the gas-phase reaction TiCp(OMe)3 + H2O → Ti(OH)(OMe)3 + CpH was studied in ωB97M-V//PBE0-D3(BJ) (remark: not checked against measurements), where its ΔH_rxn at 298 K equals 7.6 kJ mol⁻¹, its Gibbs free energy of reaction at 298 K and 1 bar equals -9 kJ mol⁻¹, its Gibbs free energy of reaction at 500 K and 1 bar equals -19 kJ mol⁻¹ and its Gibbs free energy of reaction at 700 K and 1 bar equals -28 kJ mol⁻¹.
Within ωB97M-V//PBE0-D3(BJ), the gas-phase reaction HfCp2Cl2 → HfCpCl2 + Cp (remark: not checked against measurements) is found to have a Δ_rH(298 K) of 388.0 kJ mol⁻¹.
Within ωB97M(2)//PBE0-D3(BJ), the gas-phase reaction TeH(NCO) → Te + HNCO (remark: not checked against measurements; spin-orbit coupling is treated only roughly) is found to have a ΔH_rxn at 298 K of 53.2 kJ mol⁻¹.
the gas-phase ligand exchange TiCpCl3 + BH3 → TiHCpCl2 + BH2Cl was studied in r²SCAN-D4//ωB97X-D3(BJ) (remark: not checked against measurements), where its Δ_rH(298 K) equals 60.6 kJ mol⁻¹.
Within ωB97M(2)//PBE0-D3(BJ), the gas-phase reaction Rh(EtCp)(chd) → Rh(cyclo[CH2CHCHCHCHCH]) + EtCpH (EtCpH: 1-ethylcyclopentadiene, chd: 1,3-cyclohexadiene) (remark: not checked against measurements; a ground state's spin is unsure) is found to have a Δ_rH(298 K) of 390.0 kJ mol⁻¹.
Within r²SCAN-D4//PBE0-D3(BJ), the gas-phase reaction CH3F → CH2F + H (remark: not checked against measurements) is found to have a Δ_rH(298 K) of 400.1 kJ mol⁻¹.
the gas-phase silylation Rh(EtCp)(CO)2 + SiH4 → Rh(SiH3)(CO)2 + EtCpH (EtCpH: 1-ethylcyclopentadiene) was studied in PBE0-D3(BJ)//ωB97X-D3(BJ) (remark: not checked against measurements), where its Δ_rH(298 K) equals 123.2 kJ mol⁻¹.
Within r²SCAN-D4//PBE0-D3(BJ), the gas-phase reaction Nb(OEt)5 + HF → NbF(OEt)4 + EtOH (remark: not checked against measurements) is found to have a ΔH_rxn at 298 K of -45.9 kJ mol⁻¹.
Within CCSD(T)//PBE0-D3(BJ), the gas-phase reaction ZnEt2 + NH3 → ZnEt(NH2) + C2H6 (remark: not checked against measurements) is found to have a ΔH_rxn at 298 K of -47.3 kJ mol⁻¹.
Within ωB97M-V//ωB97X-D3(BJ), the exchange reaction GaF3(g) + SiH2Cl2(g) → GaClF2(g) + SiH2ClF(g) (remark: not checked against measurements) is found to have a Δ_rH(298 K) of -79.1 kJ mol⁻¹, a molar Gibbs energy change on reaction at 100 °C and a pressure of 1 bar of -84.2 kJ mol⁻¹, a molar Gibbs energy change on reaction at 200 °C and a pressure of 1 bar of -85.5 kJ mol⁻¹, a molar Gibbs energy change on reaction at 300 °C and a pressure of 1 bar of -86.8 kJ mol⁻¹ and a molar Gibbs energy change on reaction at 400 °C and a pressure of 1 bar of -88.0 kJ mol⁻¹.
Within r²SCAN-D4//PBE0-D3(BJ), the gas-phase reaction BMe2(OtBu) → BMe2(OH) + Me2C=CH2 (remark: not checked against measurements) is found to have a ΔH_rxn at 298 K of 50.9 kJ mol⁻¹.
Within ωB97M-V//PBE0-D3(BJ), the gas-phase reaction SiH3(iPr) → SiH4 + propene (remark: not checked against measurements) is found to have a ΔH_rxn at 298 K of 109.4 kJ mol⁻¹, a Gibbs free energy of reaction at 298 K and 1 bar of 67 kJ mol⁻¹, a Gibbs free energy of reaction at 500 K and 1 bar of 38 kJ mol⁻¹ and a Gibbs free energy of reaction at 700 K and 1 bar of 10 kJ mol⁻¹.
the gas-phase reaction Ir(acac)3 + H2O → Ir(OH)(acac)2 + Hacac (acac: acetylacetonato) was studied in PBE0-D3(BJ) (remark: not checked against measurements), where its ΔH_rxn at 298 K equals 168.7 kJ mol⁻¹ and its reaction entropy at 298 K and 1 bar equals 75 J/(mol K).
Within ωB97M-V//PBE0-D3(BJ) in PySCF, the gas-phase reaction Al(MeCp)(CH3)2 → Al(MeCp) + C2H6 (remark: not checked against measurements) is found to have a Δ_rH(298 K) of 51.5 kJ mol⁻¹.
Within PBE0-D3(BJ), the gas-phase reaction CrO2(OiPr)2 → CrO2H(OiPr) + Me2CO (remark: not checked against measurements) is found to have a ΔH_rxn at 298 K of 138.0 kJ mol⁻¹ and a reaction entropy at 298 K and 1 bar of 197 J/(mol K).
Within ωB97M(2)//PBE0-D3(BJ), the gas-phase reaction ScEt3 → ScHEt2 + C2H4 (remark: not checked against measurements) is found to have a ΔH_rxn at 298 K of 119.5 kJ mol⁻¹.